Computed values

With SevenNet-0 (machine-learned potential), we obtain for the neutral lithium interstitial in α-CaB₂H₈ (Fddd) (44-atom supercell, referenced to the pure elements) a formation energy E_f of -1.47 eV.
Calculations on a neutral N interstitial in Ta2Ge (I4/mcm) (24-atom cell, Ta-rich) with GGA-PBEsol yield a formation energy E_f of -0.65 eV.
Calculations on a neutral vacant indium site (site 3 of 4) in In₄GaAl₃N₈ (Pm) (32-atom supercell, referenced to the pure elements) with r2SCAN+rVV10 (remark: doubtful: it includes the strain energy of another functional's geometry) yield a formation energy E_f of 6.23 eV.
With AM05, we obtain for the neutral hydrogen interstitial in ScPt₁₂Sn₃ (P4/mmm) (32-atom supercell, referenced to the pure elements) (remark: doubtful: it includes the strain energy of another functional's geometry) a formation energy E_f of 0.28 eV.
With MS-PBEl, we obtain for a neutral vacant iron site (4-fold site) in Fe₅Al₃B₂ (P4/mbm) (40-atom supercell, referenced to the pure elements) (remark: doubtful: it includes the strain energy of another functional's geometry) a formation energy E_f of 1.64 eV.
With HSE, we obtain for neutral magnesium on the indium site (next to 3 Ca and 6 Mg) in CaMgIn (P31m) (27-atom supercell, referenced to the pure elements) (remark: doubtful: it includes the strain energy of another functional's geometry) a formation energy E_f of 1.04 eV.
Calculations on a neutral Mn vacancy in MnPt7 (I4/mmm) (32-atom cell, Mn-rich) with GGA-PBEsol yield a formation energy E_f of 1.75 eV.
With LDA, we obtain for a neutral O vacancy (next to 1 Sn and 3 Zn) in MgZn3Sn2O8 (Imm2) (28-atom cell, from the pure elements) (remark: doubtful: it includes the strain energy of another functional's geometry) a formation energy E_f of 4.49 eV.
With SevenNet-0 (machine-learned potential), we obtain for neutral aluminum on the titanium site (site 2 of 3) in Ti₅Al₂N₃ (R3̄m) (40-atom supercell, referenced to the pure elements) a formation energy E_f of 1.72 eV.
With r²SCAN, we obtain for a neutral vacant phosphorus site (next to 1 Ag, 2 Hg and 1 P) in Ag₅Hg₄P₈Cl₅ (C2/m) (44-atom supercell, referenced to the pure elements) a formation energy E_f of 2.55 eV.
With GGA-PBEsol, we obtain for a neutral vacant nickel site in Pd₂NiSe₄ (Imma) (28-atom supercell, referenced to the pure elements) a formation energy E_f of 1.84 eV.
Calculations on a neutral N vacancy (next to 6 Zr) in YZr3N4 (Pm-3m) (32-atom cell, from the pure elements) with MACE-MPA-0 (machine-learned potential) yield a formation energy E_f of 3.40 eV.
Calculations on the neutral lithium interstitial in ZnCrPO₅ (P1̄) (32-atom supercell, referenced to the pure elements) with HSE (remark: doubtful: it includes the strain energy of another functional's geometry) yield a formation energy E_f of -0.76 eV.
With HSE, we obtain for neutral iridium on the scandium site in Sc₂IrInO₈ (Cmmm) (24-atom supercell, referenced to the pure elements) (remark: doubtful: it includes the strain energy of another functional's geometry) a formation energy E_f of 6.70 eV.
Calculations on neutral silver on the palladium site in Sr₅Pd₂Ag (Fmmm) (32-atom supercell, referenced to the pure elements) with PET-MAD-S 1.6 (machine-learned potential) yield a formation energy E_f of 0.84 eV.
With GGA-PBEsol, we obtain for a neutral O vacancy in MgH4O2At2 (C2/m) (36-atom cell, from the pure elements) a formation energy E_f of 3.75 eV.
With HSE, we obtain for neutral copper on the palladium site in TaPd₂Cu (I4/mmm) (32-atom supercell, referenced to the pure elements) (remark: doubtful: it includes the strain energy of another functional's geometry) a formation energy E_f of 1.63 eV.
With PET-MAD-S 1.6 (machine-learned potential), we obtain for a neutral Ti-on-Ag antisite in ZrTi2AgN (P4/mmm) (30-atom cell, from the pure elements) a formation energy E_f of -0.54 eV.
With r2SCAN+SOC, we obtain for neutral scandium on the tin site (site 2 of 2) in ScAgSn₂Se₄ (P2/m) (32-atom supercell, referenced to the pure elements) (remark: doubtful: it includes the strain energy of another functional's geometry) a formation energy E_f of -3.05 eV.
With MS-B86bl, we obtain for neutral interstitial strontium in LiSrCrF₆ (P312) (27-atom supercell, referenced to the pure elements) (remark: doubtful: it includes the strain energy of another functional's geometry) a formation energy E_f of 0.56 eV.
With r2SCAN+SOC, we obtain for a neutral vacant yttrium site (next to 8 Cu and 4 Si) in Y₂Cu₃Si (Fmmm) (36-atom supercell, referenced to the pure elements) (remark: doubtful: it includes the strain energy of another functional's geometry) a formation energy E_f of 3.89 eV.
With GGA-PBEsol, we obtain for a neutral vacant antimony site (4-fold site) in HfZr₂Pt₄Sb₄ (I4̄2m) (33-atom supercell, referenced to the pure elements) a formation energy E_f of 4.24 eV.
Calculations on a neutral vacant oxygen site (site 2 of 10) in hilgardite-1A (Ca₂H₂B₅O₁₀Cl) (P1) (40-atom supercell, referenced to the pure elements) with GGA-PBEsol yield a formation energy E_f of 6.07 eV.
With r²SCAN, we obtain for neutral ruthenium on the magnesium site in MgRuIrSn (F4̄3m) (32-atom supercell, referenced to the pure elements) a formation energy E_f of 2.12 eV.
Calculations on a neutral vacant strontium site in Sr₂Pt₃Sn (R3̄m) (24-atom supercell, referenced to the pure elements) with MS0 (remark: doubtful: it includes the strain energy of another functional's geometry) yield a formation energy E_f of 1.69 eV.
With GGA-PBEsol, we obtain for a neutral Sn vacancy (10-fold site) in MgYSn2 (I-42m) (32-atom cell, from the pure elements) a formation energy E_f of 2.27 eV.
With r²SCAN, we obtain for a neutral vacant zinc site in ZnCr₂Te₄ (Fd3̄m) (28-atom supercell, referenced to the pure elements) a formation energy E_f of 1.28 eV.
Calculations on a neutral Zn vacancy in Mg3Y3IrZn2 (P31m) (27-atom cell, from the pure elements) with PET-MAD-S 1.6 (machine-learned potential) yield a formation energy E_f of 1.18 eV.
Calculations on a neutral Ta vacancy (site 1 of 2) in HfTa3C4 (Cmmm) (32-atom cell, from the pure elements) with TM (remark: doubtful: it includes the strain energy of another functional's geometry) yield a formation energy E_f of 5.15 eV.
With PET-MAD-S 1.6 (machine-learned potential), we obtain for the neutral nitrogen interstitial in Mg₃Y₃RhAgCu (P3) (27-atom supercell, referenced to the pure elements) a formation energy E_f of -1.91 eV.
Calculations on the neutral nitrogen interstitial in VMnGaC (P3̄m1) (32-atom supercell, referenced to the pure elements) with WC (remark: doubtful: it includes the strain energy of another functional's geometry) yield a formation energy E_f of 0.80 eV.
Calculations on a neutral vacant silicon site (site 6 of 6) in SnGe₃Si₆ (Cm) (30-atom supercell, referenced to the pure elements) with r²SCAN (remark: doubtful) yield a formation energy E_f of 3.00 eV.